compound & space group & case & theory & remark & result \\
\hline
xifengite (Fe$_{5}$Si$_{3}$) & - & Pt replacing Fe (15-fold site), on 1 of 20 sublattice sites & PBEsol+SOC & - & N(E) within ~0.4 eV of E$_{F}$ 0.861 states/eV per atom; total spin magnetic moment of the cell 29.52 μ_B; largest local magnetic moment (spin contribution) 1.899 μ_B; maximum magnitude of the site-projected orbital moment 0.048 μ_B \\
Sn$_{2}$TaS$_{4}$Se$_{2}$ & #12 & neutral Se self-interstitial, cell size N$_{atoms}$ = 27 & rVV10 & - & N(E) within ~0.4 eV of E$_{F}$ 0.274 states/eV per atom \\
GaZn$_{2}$ & #139 & neutral vacant Zn site, cell size N$_{atoms}$ = 27 & DFT (PBEsol) & doubtful & N(E) within ~0.4 eV of E$_{F}$ 0.259 states/eV per atom \\
IrO$_{2}$ & #205 & F replacing O, on 1 of 16 sublattice sites & DFT (PBEsol) & - & N(E) within ~0.4 eV of E$_{F}$ 0.590 states/eV per atom \\
Sn$_{4}$Sr & #15 & - & LAK & - & N(E) within ~0.4 eV of E$_{F}$ 0.437 states/eV per atom \\
V$_{2}$Y$_{2}$O$_{7}$ & #227 & Ge replacing vanadium, on 1 of 8 sublattice sites & DFT (PBEsol) & - & N(E) within ~0.4 eV of E$_{F}$ 0.407 states/eV per atom; spin polarization near E$_{F}$ 98.00 %; total spin magnetic moment of the cell 7 μ_B; largest local magnetic moment (spin contribution) 0.910 μ_B \\
HfNiP$_{2}$ & #129 & Al replacing Ni, on 1 of 8 sublattice sites & DFT (PBEsol) & - & N(E) within ~0.4 eV of E$_{F}$ 0.323 states/eV per atom \\
ScTeS & Cmcm & I substituting for Te, 1 in 12 & TM & - & N(E) within ~0.4 eV of E$_{F}$ 0.317 states/eV per atom \\
CuAg$_{2}$ & #164 & - & r2SCAN+SOC & - & N(E) within ~0.4 eV of E$_{F}$ 0.272 states/eV per atom \\
Hf$_{2}$CS & #160 & - & AM05 & - & N(E) within ~0.4 eV of E$_{F}$ 0.145 states/eV per atom \\
TaNbIn & I4mm & Pb substituting for In, 1 in 9 & r2SCAN meta-GGA & - & N(E) within ~0.4 eV of E$_{F}$ 0.686 states/eV per atom \\
NiZr$_{2}$Si$_{3}$ & #69 & Sc replacing Zr (next to 2 Ni and 10 Si), on 1 of 8 sublattice sites & DFT (PBEsol) & - & N(E) within ~0.4 eV of E$_{F}$ 0.318 states/eV per atom \\
Ga$_{8}$Co$_{4}$Y & #139 & neutral H interstitial defect, cell size N$_{atoms}$ = 26 & N12 & - & N(E) within ~0.4 eV of E$_{F}$ 0.631 states/eV per atom \\
Ti$_{2}$Hf$_{3}$Sb$_{3}$ & #193 & Nb replacing Ti, x_Nb = 12.5% & HSEsol & - & N(E) within ~0.4 eV of E$_{F}$ 0.606 states/eV per atom \\
CuBa$_{2}$O$_{3}$ & #71 & N replacing O (next to 1 Cu), x_N = 16.7% & DFT (PBEsol) & - & N(E) within ~0.4 eV of E$_{F}$ 0.288 states/eV per atom \\
Mn5Si3-type Zr$_{5}$Si$_{3}$ & - & As replacing Si, on 1 of 12 sublattice sites & r2SCAN meta-GGA & - & N(E) within ~0.4 eV of E$_{F}$ 0.497 states/eV per atom \\